Q: What does r2SCAN ΔSCF on r2SCAN+rVV10 geometries give for an O atom (bonded to C, and to Al of the surface) of intact adsorbed HCOOH on a-Al₂O₃ with OH coverage of 7.2 nm⁻² (coverage 0.90 per nm²) (remark: one small patch, and a learned potential made the glass; the surface is metastable, as it has a lower form; at best metastable, as a reacted form is lower)?
A: The O 1s BE (vs. E_vac of the adsorbate-free surface, one-point calibration to experiment) is 538.88 eV, the XPS chemical shift of O 1s from the substrate component is 2.84 eV, the initial-state contribution to the substrate-referenced oxygen 1s binding-energy shift is 2.05 eV and the relaxation contribution to the O 1s chemical shift with respect to the substrate peak is 0.79 eV.

Task: estimate the HSE06 ΔSCF on r2SCAN+rVV10 geometries result for a surface O atom (bonded to Si, and to C of the adsorbate; 0.2 Å below the adsorbate-free surface's top heavy atom) beside reacted butanal (inserted into a surface Si-O bond) on dried amorphous SiO2, with strained, exposed Si and 1.4 free OH per nm² (coverage 0.69 per nm²) (remark: its lab check passed, but had no case like this; one small patch, and a learned potential made the glass; the surface is metastable, as it has a lower form; other products may be lower).
Answer: O 1s BE (vs. E_vac of the adsorbate-free surface, one-point calibration to experiment) 538.13 eV and XPS chemical shift of O 1s from the substrate component -0.03 eV

Q: What does r2SCAN ΔSCF on r2SCAN+rVV10 geometries give for a surface O atom (bonded to 3 Hf; 3.2 Å below the surface's top heavy atom; one of 3 alike) of hydroxylated m-HfO₂(1̄11) with terminal and bridging OH coverages of 2.3 and 2.3 nm⁻² (remark: its lab check passed, but had no case like this)?
A: The E_B(O 1s) (E_vac = 0, calibrated to one experimental line) is 535.19 eV, the XPS chemical shift of O 1s from the substrate component is -0.01 eV, the initial-state contribution to the substrate-referenced oxygen 1s binding-energy shift is -0.11 eV and the relaxation contribution to the O 1s chemical shift with respect to the substrate peak is 0.10 eV.